Calculated properties

scalar-relativistic r2SCAN run on an isolated pair of neutral Be and Ge atoms, lowest electronic state found finished: energy of the highest occupied orbital at an internuclear distance of 0.1 Å = -8.89 eV, energy of the highest occupied orbital at an internuclear distance of 0.125 Å = -8.71 eV, energy of the highest occupied orbital at an internuclear distance of 0.15 Å = -8.48 eV, energy of the highest occupied orbital at an internuclear distance of 0.2 Å = -8.18 eV, energy of the highest occupied orbital at an internuclear distance of 0.25 Å = -8.11 eV, energy of the highest occupied orbital at an internuclear distance of 0.3 Å = -8.10 eV
scalar-relativistic MP2 run on an isolated pair of neutral Sn and Ta atoms, lowest electronic state found, relative to the separate atoms (remark: not checked against measurements) finished: E_int at R = 0.45 Å = 5566.4 eV, E_int at R = 1 Å = 275.6 eV